rev-vdW-DF2 predicts that Ru(tmm)(CO)3 adsorbed on Ru/Si-terminated CsCl-type RuSi(110) precovered with 2.4 tmm per nm² (1.7 nm² cell, tmm: trimethylenemethane) (remark: this method missed its lab check on clean surfaces) has an adsorption energy, with more negative values meaning stronger binding of -0.57 eV and an E_ads − E_ads(clean surface), positive if weaker of -0.09 eV.

harmonic transition-state theory on rev-vdW-DF2 predicts that the reaction MoCp2(NH)* → MoCp(NH)* + (Cp)* on Mo/N-terminated β-Mo2N(001) (remark: this method missed its lab check on barriers; the barrier may be far too high, as the path may not begin at the reactant's lowest pose) has a base-10 logarithm of the per-site reverse rate constant in s⁻¹ at 300 °C and unit coverages of -0.3.

PBE0-D3(BJ) predicts that the gas-phase reaction Mg(NEt2)2 → MgH(NEt2) + EtN=CHMe (remark: not checked against measurements) has a reaction enthalpy at 298 K of 138.6 kJ/mol and a reaction entropy change at 298 K, 1 bar of 180 J/(mol K).

rev-vdW-DF2//r2SCAN+rVV10 predicts that the removal of one surface atom as GaF3(g) on GaN(0001) having three Ga–NH2 and one Ga–NH3 per four top-layer Ga atoms, with 5.7 Ga–NH2 per nm² then converted to Ga–F (1.05 nm² surface cell) (remark: not checked against measurements; an upper bound; the polar slab has an unscreened field) has a ΔE_rem (minimum over sites found, any ligands supplied by the surface) of 7.55 eV.

DFT (PBEsol) predicts that a single Ru adatom on one layer of pseudomorphic Cu on Rh(111) (remark: not checked against measurements; the adatom is metastable, as it's lower once it enters or rearranges the surface; it may sink or react before it hops; it's partly embedded in the top layer; functionals disagree on its spin; the added element's arrangement is assumed) has an Ed (hopping, easiest direction) of 0.580 eV and an activation energy for adatom exchange with a surface atom of 0.122 eV.

DFT (r2SCAN) gives a nitrogen-on-aluminum antisite defect in wurtzite aluminum nitride in P6_3mc, hexagonal (spin state with total moment 0 μB for defect charge 0 and 1 μB for defect charge -1, metastable form of the defect at charge -1) (remark: a lower electronic state was found; the carrier changes its orbital on the way; from an extrapolated curve; such barriers missed their lab check, and real ones can be far lower) a classical thermal barrier for electron capture from the 1D configuration-coordinate model, starting charge state 0 of 0.02 eV.

r2SCAN on r2SCAN+rVV10 geometries gives an N atom (bonded to 2 C and Hf, and to Hf of the surface) of intact adsorbed Hf(NMe2)4 on am-HfO2 with a surface OH concentration of 6.7 per nm² (adsorption density 0.84 nm⁻²) (remark: one small patch, and a learned potential made the glass; at best metastable, as a reacted form is lower; a bond of the surface opens) an initial-state Bader charge of N (no core hole) of -1.31 e, a Bader atomic charge q(N) in the core-hole final state, hole charge counted of -1.21 e and a number of electrons gained by the adsorbate on core-hole formation from Bader analysis, which overestimates the charge transfer of 0.16.

RPBE//r2SCAN+rVV10 gives the reaction OH(surface) + HBr(g) → Br(surface) + H2O(g) on hydroxylated bixbyite In2O3(111), with 3.4 bridging OH per nm², after replacing 0.6 OH per nm² by Br (1.78 nm² cell) (remark: not checked against measurements) an avg. reaction energy, zero to current coverage of -1.04 eV.

DFT (r2SCAN) predicts that an O atom (bonded to 2 In, 1 Ga and 1 Zn; 3.27 Å from the defect) at an O vacancy holding one H (charge +1; as H on metal; the missing O was bonded to 2 In and 2 Zn; nearest metals In at 1.9 Å, Zn at 2.5 Å, In at 2.6 Å, Zn at 3.0 Å and Zn at 3.4 Å) in amorphous In-Ga-Zn-O (In:Ga:Zn = 1:1:2) (remark: such values missed their lab check; a learned potential made the glass) has a ¹⁷O quadrupolar coupling constant C_Q of -1.66 MHz and an EFG asymmetry parameter η of 0.82.

hybrid DFT (HSE06) predicts that O at an interstitial site in amorphous Ga-Zn oxide (Ga:Zn = 1:2 at. ratio) (peroxide site, bond lengths at q = 0: O(1)–Ga 1.90 Å, O(1)–Zn 2.08 Å, O(2)–Zn 1.92 and 1.98 Å) (remark: a learned potential made the glass; not checked against measurements, and a related check on crystals missed; a single hole may be bound too weakly; one site in one model; a lower form of another sort isn't counted) has an effective Hubbard correlation energy U of the defect of -1.12 eV.

DFT (r2SCAN) gives an O atom (bonded to 1 In, 2 Ga and 1 Zn at 1.87 to 2.36 Å) in amorphous InGaZnO4 with a low mass density of 5.53 g cm⁻³ (non-defective cell, melt-quench realization 8) (remark: such values missed their lab check; a learned potential made the glass) a ¹⁷O quadrupolar coupling constant C_Q of -1.20 MHz and an EFG asymmetry parameter η of 0.36.

LC-ωPBE-D3(BJ)/SMD//B3LYP-D4 with no outer waters gives the reaction [Mn(H2O)6]²⁺ + C4H4O6²⁻ ⇌ [Mn(C4H4O6)(H2O)3] + 3 H2O in aqueous solution (ligand, in any protonation state: L-tartrate) (remark: the same calculation in ωB97M-V/SMD missed its lab check; the method's mean absolute error on like measurements is 8.8 log units) a common logarithm of the equilibrium binding constant at 25 °C of 10.7.

ωB97M-V//ωB97X-D3(BJ) predicts that gaseous VOCl (name: chlorooxovanadium) has a V 3d AO contribution to the ionized MO (vertical ionization) of 94 % and a r_rms (ionized orbital, vertical ionization) of 1.0 angstrom.

r2SCAN-D4//ωB97X-D3(BJ) gives the gas-phase reaction MoOF4 + Si(NH2)4 → MoO(NHSi(NH2)3)F3 + HF (second reactant: a molecular model of an amino group; surface modeled: silicon nitride) (remark: not checked against measurements; part of the path wasn't followed, so the barrier may be higher) a Δ‡H at 298 K (singlet PES, referenced to separated reactants) of 15.1 kJ/mol.

RPBE on rescaled r2SCAN geometries predicts that C migration by the interstitial mechanism in CoAl in Pm-3m (remark: not checked against measurements; run without spin, though r2SCAN would give the crystal moments) has an Em (3D diffusion, without ZPE) of 0.62 eV and a ZPE-corrected 3D migration barrier (ZPE from r2SCAN) of 0.58 eV.

r2SCAN ΔSCF on HSE06 geometries predicts that a Si atom (bonded to 4 O at 1.59 to 1.63 Å; 3.3 Å from the defect's centre; 1.4 Å into the amorphous SiO2 from the interface) at Ti on Hf's site (charge -1; spin moment 1 μB; at the interface) in a stack of non-crystalline HfO2 layer over a non-crystalline SiO2 underlayer (remark: atoms' shifts narrowly missed their lab check; one small model of the interface; the mean of any spin-split line; includes a wider rearrangement of the stack; the frozen core made Si's shifts 12% too large in test molecules) has a silicon 2p binding energy minus its average over the interior of the amorphous SiO2 lacking the defect of -0.45 eV.